{"compound": "Si(110) surface with Cl termination", "system": "reaction P(SiH3)3(g) + Cl* → P(SiH3)2* + SiH3Cl(g) (exchange with a surface group; the two bonds swap partners) at a surface Si atom, slab model with a 1.25 nm² lateral cell", "method": "r2SCAN+rVV10", "remark": "not checked against measurements; includes the strain of a crowded layer", "adsorption energy of the reactant before it reacts (negative values mean binding) [eV]": -0.37, "energy of reaction between isolated reactants and isolated products [eV]": 0.54, "reaction energy excluding product desorption (separated reactants to adsorbed products) [eV]": 0.32, "E_des (product) [eV]": 0.21}
{"compound": "a-SiO2 surface with OH coverage of 4.1 nm⁻²", "system": "etch step (*O)2SiF2 + COF2(g) → (*O)SiF3 + *OCOF (COF2 breaking the Si-O back bond; once the site has reacted with 1 HF), reacting Si: initial d(Si-F) = 1.57, 1.58 Å, d(Si-O) = 1.59, 1.61 Å, 1.61 Å bond broken, 1.45 nm² supercell", "method": "rev-vdW-DF2//r2SCAN+rVV10", "remark": "not checked against measurements; one patch of a glass that a learned potential made; one site of one small amorphous model; the surface is metastable, as it has a lower form", "ΔE_ads prior to reaction (< 0 when bound) [eV]": -0.51, "energy of reaction (infinitely separated reactants to product) [eV]": -0.51, "energy change on forming the product from the separated reactants at the most favourable site identified [eV]": -0.77}